Computed values

[HSE06 at r2SCAN's lattice] 4H-SiC in P63mc, C on Si's site next to Ga on Si's site, 4H polytype, charge -1, Cs symmetry: mean distance from C to 3 C neighbours (for the defect's C) = 1.656 Å